Calculated properties

formula  symmetry  system  method  remark  result
Al(C2H5)3 adsorbed on Al/Cu-terminated θ-CuAl2(101)  -  -  optB88-vdW//rev-vdW-DF2  the same calculation in rev-vdW-DF2 missed its lab check; some starts fell apart, so it may be short-lived  adsorption energy (negative if bound) -1.23 eV; formation energy (against Al(s), CH4(g) and H2(g)) 2.97 eV
Mo substituting for Ni at the Σ5 (310)[001] symmetric tilt grain boundary in NiAl with the CsCl structure  -  solute coverage of one atom per 0.78 nm²  RPBE  not checked against measurements  segregation energy from a substitutional site in bulk NiAl (negative if bound) (most stable site) -0.90 eV
SiF$_{2}$I$_{2}$* → SiF$_{2}$I* + I* step on ZrSi$_{2}$(021) with Si termination and axes c < a < b  -  -  RPBE//rev-vdW-DF2  the saddle has no imaginary mode on a rigid slab; the saddle is mainly another motion than the bond's breaking  energy of the transition state relative to the gas-phase reactant 0.45 eV
O diffusion along the coincidence interface of Ru(0001) with β-Si3N4(0001)  -  matched at 25:3 surface cells, rotated by 30°, Si3N4 strained by 2.6% and 2.6%  PBEsol  the same calculation in r2SCAN missed its lab check; an idealized interface  activation energy including any defect formation (along [2-1-10]) 1.62 eV; activation energy including any defect formation (along [01-10]) 1.62 eV; activation energy in the easiest direction minus the bulk's 0.58 eV; activation energy in the easiest direction minus the bulk's, plus the segregation energy -2.58 eV
a-InGaZnO (In:Ga:Zn = 5:1:3)  -  H that isn't a hydroxyl's at an O vacancy holding one H (charge 0; with one electron trapped on metals)  LAK on r2SCAN geometries  not checked against measurements; a learned potential made the glass; such forms are almost never the stable ones; most sites may ionize in a larger cell; some sites aren't minima in HSE06; some sites ionize in HSE06  isotropic ¹H hyperfine coupling (mean over 5 sites) 54 MHz; isotropic ¹H hyperfine coupling (lowest of 5 sites) 12 MHz; isotropic ¹H hyperfine coupling (highest of 5 sites) 84 MHz; scatter (1σ) of the isotropic ¹H hyperfine coupling (over 5 sites) 32 MHz
MoCl$_{2}$F$_{2}$···HF precursor complex on the gas-phase protolysis pathway to MoClF$_{3}$ + HCl  -  total spin 1  ωB97X-D3(BJ)  -  H-Cl distance (bond that the reaction forms) 2.48 Å; H-Cl Mayer bond order (bond that the reaction forms) 0.04
a-InGaZnO (In:Ga:Zn = 3:1:2)  -  O atom (bonded to 3 In and 1 Zn; 3.06 Å from the defect) at interstitial H (charge -1; as H on metal; nearest metals Zn at 1.7 Å, In at 1.8 Å, In at 2.8 Å, In at 2.8 Å and Ga at 3.4 Å)  r2SCAN  such values missed their lab check; a learned potential made the glass; usually not the lowest form at this charge; the sign means little, as η is near 1  quadrupole coupling C_Q of ¹⁷O -1.76 MHz; field-gradient asymmetry η 0.95
amorphous indium gallium oxide with an atomic In:Ga ratio of 2:1  -  O atom (bonded to 4 In; 3.53 Å from the defect) at an O vacancy holding one H (charge +1; as H on metal; the missing O was bonded to 2 In and 1 Ga; nearest metals Ga at 1.9 Å, In at 2.1 Å, In at 2.7 Å, In at 3.3 Å and In at 3.5 Å)  r2SCAN  such values missed their lab check; a learned potential made the glass  quadrupole coupling C_Q of ¹⁷O -1.81 MHz; field-gradient asymmetry η 0.77
ionization equilibrium [Cd(C$_{2}$H$_{7}$O$_{7}$P$_{2}$)(H$_{2}$O)$_{4}$]⁺ ⇌ H⁺ + [Cd(C$_{2}$H$_{6}$O$_{7}$P$_{2}$)(H$_{2}$O)$_{4}$] in aqueous media  -  ligand, in any protonation state: 1-hydroxyethane-1,1-diphosphonate  ωB97M-V/SMD//B3LYP-D4 with 12 explicit outer waters  this method missed its lab check; the method's mean absolute error on like measurements is 1.6 log units  pKa at 25 °C -3.0; standard Gibbs energy of reaction at 25 °C -17.0 kJ/mol
bare tetragonal W2N(001), of the β-Mo2N type  -  etch step *W + *NH2 + HF(g) → *W-F + NH3(g) (HF turning NH2 into NH3; once the site has reacted with 2 HF), 1.46 nm² cell  rev-vdW-DF2//r2SCAN+rVV10  not checked against measurements; a better way to the gas may need less; its electronic state is in doubt; the surface is metastable, as it has a lower form  desorption energy of the gaseous product 1.81 eV
a-InGaZnO (In:Ga:Zn = 10:1:1)  -  O atom (bonded to 4 In; 3.64 Å from the defect) at interstitial H (charge -1; as a hydroxyl; nearest metals In at 2.4 Å, In at 2.7 Å, In at 2.8 Å, Ga at 2.9 Å and In at 3.4 Å)  r2SCAN  not checked against measurements; a learned potential made the glass; the structure isn't a minimum in HSE06; it may ionize in a larger cell; metals trap two of the electrons, and in HSE06 such forms are almost never as stable as charge +1; includes a lasting rearrangement of the glass; without the cell's charged background, about 0.2 eV higher per unit of positive charge; with the core hole its sign may differ  initial-state O 1s binding-energy shift (relative to its element's mean in the defect-free film) 0.38 eV; initial-state O 1s binding-energy shift (relative to the same atom without the defect) 0.13 eV
monoclinic (P21/c) ZrO2 with Al on 6.25% of the cation sites and compensating vacancies on 1.56% of the O sites, with the dopants filling adjacent cation planes in turn, normal to the polar phase's c axis  -  stress-free, Zr30Al2O63 cell  LDA  not checked against measurements  energy relative to the polar Pca21 phase -29.2 meV per formula unit
the reaction Al(CH3)3Cl* → Al(CH3)3* + Cl* on Al-terminated D023-ZrAl3(110)  -  -  harmonic transition-state theory on r2SCAN+rVV10//rev-vdW-DF2  the same calculation in rev-vdW-DF2 missed its lab check on barriers  log10 of the forward rate constant in s⁻¹ (200 °C) 6.8; log10 of the forward rate constant in s⁻¹ (300 °C) 8.1; log10 of the forward rate constant in s⁻¹ (400 °C) 9.0; log10 of the backward rate constant in s⁻¹ (300 °C, per site at unit coverages) 2.0
aqueous [Ge(C4H5O5)(OH)3]  -  trigonal bipyramidal, singlet, ligand bound by 1 alcohol O and 1 carboxyl O, protonated at carboxyl O ×2; ligand, in any protonation state: L-malate  B3LYP-D4/C-PCM with 12 explicit outer waters  -  mean bond length from Ge to the ligand's alcohol O 1.814 Å; mean bond length from Ge to the ligand's carboxyl O 2.160 Å; mean bond length from Ge to hydroxide 1.799 Å; number of hydrogen bonds donated to the outer waters 4; number of hydrogen bonds accepted from the outer waters 8
adsorbate-free GaN(10$\bar{1}$0)  -  etch step CCl4(g) → CCl3 (on 2 Ga) + Cl (on 1 Ga), where the CCl3 is held only through its Cl, with no bond from its C to the surface (CCl4 breaking its C-Cl bond), periodic slab with a lateral area of 0.99 nm²  r2SCAN+rVV10  not checked against measurements  adsorption energy before reaction (negative if bound) -0.84 eV
Si vacancy with added 2 H near the interface of SiO$_{2}$ on Si$_{0.75}$Ge$_{0.25}$(001) strained to Si  -  in the Si$_{0.75}$Ge$_{0.25}$, 3.5 Å away from interface 1  r2SCAN  one site in one model; the same calculation in HSE06 missed its lab check  transition level above valence band of Si0.75Ge0.25 (0/-1) 0.36 eV
monoclinic P21/c ZrO$_{2}$ with 6.25% cation-site Ga doping and 1.56% of O sites vacant for charge compensation  -  in-plane lattice fixed to the polar phase's (001) plane at -2% biaxial strain, most stable orientation of this phase, one Zr$_{30}$Ga$_{2}$O$_{63}$ special quasirandom structure  LDA  not checked against measurements  energy relative to the polar Pca21 film -21.1 meV per formula unit
N$_{2}$H$_{4}$* → 2 NH$_{2}$* on Rh(111) with 1.9 EtCp/nm² preadsorbed  -  simulation cell of 1.57 nm² in the surface plane  harmonic transition-state theory on r2SCAN+rVV10//rev-vdW-DF2  the same calculation in rev-vdW-DF2 missed its lab check on clean surfaces' barriers; any barrier to entering the layer is left out; the slab's lower magnetic state isn't used  log10 of the reaction probability per collision from the gas (300 °C, if the layer doesn't block it) 0.0
β-Si3N4  P63/m  P on Si's site, charge -3, P relaxed off the site, like an interstitial beside a vacancy, no free-carrier scattering, 1e20 defects/cm³  HSE06 (partly with r2SCAN force constants) + T-matrix and Boltzmann transport  the same calculation in r2SCAN missed its lab check on dopants that give free carriers; the defect's scattering is probably a little low; this method makes the pure crystal's conductivity far too high  mean phonon-defect scattering rate from the force-constant change alone (2 THz) 0.84 ns⁻¹; mean phonon-defect scattering rate from the force-constant change alone (3 THz) 8.8 ns⁻¹; mean phonon-defect scattering rate from the force-constant change alone (4 THz) 22 ns⁻¹; mean phonon-defect scattering rate from the force-constant change alone (6 THz) 210 ns⁻¹; mean phonon-defect scattering rate from the force-constant change alone (8 THz) 210 ns⁻¹; mean phonon-defect scattering rate from the force-constant change alone (12 THz) 210 ns⁻¹
a-InGaZnO$_{4}$ (6.9 OH/nm²)  -  band of the bend of OH bonded to two Zn (the 3rd highest in wavenumber of 3 such; one mode per cell) at the reacting site before the step O-MoO2Cl* + H2O → O-MoO2(OH)* + HCl (earlier: MoO2Cl2 binds at O-H and loses Cl as HCl), lateral cell size 1.2 nm²  PBEsol  not checked against measurements; one small patch, and a learned potential made the glass  infrared intensity (per cell, field normal to the surface) 14 km/mol
a-InGaZnO (In:Ga:Zn = 2:3:1)  -  O atom (bonded to 3 In and 1 Zn; 3.38 Å from the defect) at an O vacancy (charge +2; the missing O was bonded to 3 In; nearest metals In at 2.2 Å, In at 2.4 Å, In at 2.7 Å, Ga at 2.8 Å and Zn at 3.3 Å)  r2SCAN  not checked against measurements; a learned potential made the glass; without the cell's charged background, about 0.2 eV higher per unit of positive charge; with the core hole its sign may differ  initial-state O 1s binding-energy shift (relative to its element's mean in the defect-free film) 0.32 eV; initial-state O 1s binding-energy shift (relative to the same atom without the defect) 0.26 eV
monoclinic HfO2  P21/c  Nb on Hf's site next to Sc on Hf's site, charge +1, spin 1/2, about C1 symmetry, nucleus: Nb with 7 O at 1.88 to 2.28 Å, part of the defect, 4.27 Å from the atom with the most spin  r2SCAN on HSE06 geometries  not checked against measurements  quadrupole coupling eQVzz/h of ⁹³Nb -54.2 MHz
amorphous indium gallium oxide with an atomic In:Ga ratio of 1:1  -  O atom (bonded to 1 In and 2 Ga; 3.22 Å from the defect) at an O vacancy with one H 2.1 Å away (charge -1; as H on metal; the missing O was bonded to 3 Ga; the metals nearest to the vacant site are Ga at 1.7 Å, In at 1.7 Å, Ga at 2.7 Å, Ga at 3.3 Å and Ga at 3.4 Å)  r2SCAN  such values missed their lab check; a learned potential made the glass; metals trap two of the electrons, and in HSE06 such forms are almost never as stable as charge +1; includes a lasting rearrangement of the glass  quadrupole coupling C_Q of ¹⁷O 5.70 MHz; field-gradient asymmetry η 0.04
gaseous RhCp(CO)(NCMe)  -  name: (acetonitrile)(carbonyl)(cyclopentadienyl)rhodium  G0W0@ωB97X-D3(BJ)//ωB97X-D3(BJ)  not checked against measurements  binding energy of occupied level 7 (counted from the highest, with levels of like energy grouped) 12.7 eV; binding energy of occupied level 8 (counted from the highest, with levels of like energy grouped) 13.0 eV; binding energy of occupied level 9 (counted from the highest, with levels of like energy grouped) 13.2 eV; binding energy of occupied level 10 (counted from the highest, with levels of like energy grouped) 13.7 eV; binding energy of occupied level 11 (counted from the highest, with levels of like energy grouped) 14.5 eV; binding energy of occupied level 12 (counted from the highest, with levels of like energy grouped) 15.7 eV
zinc blende AlN co-doped with 8.33% Li and 16.7% Ti on the cation sites  -  zero external stress, random alloy modelled by one Al$_{36}$Ti$_{8}$Li$_{4}$N$_{48}$ SQS  LDA  not checked against measurements  lattice constant a 4.388 Å
VSi$_{2}$  No. 180  randomly distributed O interstitials, defect-to-lattice-site ratio 5.8:100, initial spin moments aligned parallel, no thermal displacements, directional average  r2SCAN + Kubo-Greenwood on PBEsol geometries  not checked against measurements; the host has few or slow carriers, so it may be off severalfold; some moments ended antiparallel, which may not be the lowest order; the interstitials may not be on their most stable site; another site could change it twofold or more; not fully relaxed; this functional tends to overestimate metals' moments  residual resistivity of one spin channel alone (spin parallel to the starting moments) 510 μΩ cm; residual resistivity of one spin channel alone (spin antiparallel to the starting moments) 450 μΩ cm
quartz (SiO$_{2}$)  No. 154  Na–N complex ($\mathrm{Na_{i}}$–$\mathrm{N_{O}}$), charge -1, spin 1/2, about C1 symmetry, nucleus: O with 2 Si at 1.59 to 1.76 Å and 1 Na at 2.27 Å, 1.76 Å from the atom with the most spin  DD-PBE0 on HSE06 geometries  this charge is never the stable one  isotropic ¹⁷O hyperfine coupling a -172 MHz; axial ¹⁷O hyperfine coupling b (A∥ = a + 2b) -16.5 MHz; quadrupole coupling eQVzz/h of ¹⁷O -4.87 MHz; net spin on the atom (in its Voronoi cell) 0.121 electrons
a-InGaZnO (In:Ga:Zn = 2:1:3)  -  In atom (bonded to 5 O; 2.51 Å from the defect) (the lower in shift of 2 such) at interstitial H (charge -1; as H on metal; nearest metals In at 1.9 Å, In at 2.5 Å, In at 2.5 Å, Zn at 2.5 Å and Ga at 2.7 Å)  r2SCAN  not checked against measurements; a learned potential made the glass; usually not the lowest form at this charge; without the cell's charged background, about 0.2 eV higher per unit of positive charge; with the core hole its sign may differ  initial-state In 1s binding-energy shift (relative to its element's mean in the defect-free film) -0.15 eV; initial-state In 1s binding-energy shift (relative to the same atom without the defect) -0.05 eV
HfZrO$_{4}$  No. 7  W–La complex ($\mathrm{W_{Hf}}$–$\mathrm{La_{Hf}}$), polar orthorhombic phase, Hf and Zr in alternate (001) planes, charge -1, spin 1, about C1 symmetry, nucleus: Zr with 7 O at 2.03 to 2.26 Å, 3.45 Å from the atom with the most spin  DD-PBE0 on HSE06 geometries  -  net spin on the atom (in its Voronoi cell) 0.005 electrons
NH$_{2}$/H-terminated AlN(10$\bar{1}$0) (one NH$_{2}$ on each surface Al, one H on each surface N)  -  band of the rock of NH2 bonded to Al (mixed with the wag of NH2 bonded to Al and Hf; the higher in wavenumber of 2 such; 2 modes per cell) at the reacting site before the step N-H* + N-Hf(NH2)3* → (N)2Hf(NH2)2* + NH3 (earlier: HfCl4 binds at N-H and loses Cl as HCl, then NH3 replaces the grafted group's Cl with NH2, releasing HCl (three times)), lateral cell size 0.9 nm²  r2SCAN+rVV10  -  share of the named motion in the band 41 %
reaction of 5 Ti(C$_{6}$H$_{6}$)$_{2}$ with 6 Si$_{2}$Cl$_{6}$, both gaseous, to give solid Ti$_{5}$Si$_{3}$ plus 10 C$_{6}$H$_{6}$ and 9 SiCl$_{4}$ in the gas phase  -  -  r2SCAN+rVV10//rev-vdW-DF2  this method missed its lab check, putting depositions too far uphill  electronic reaction energy -6.47 eV; reaction free energy with each gas at 1 bar (200 °C) -11.28 eV; reaction free energy with each gas at 1 bar (300 °C) -12.25 eV; reaction free energy with each gas at 1 bar (400 °C) -13.19 eV
Mn adatom on bare MgO(100)  -  -  HSE06+D3(BJ)//r2SCAN+rVV10  the same calculation in r2SCAN+rVV10 missed its lab check on metal adatoms  adsorption energy from the free atom (negative if bound) -0.883 eV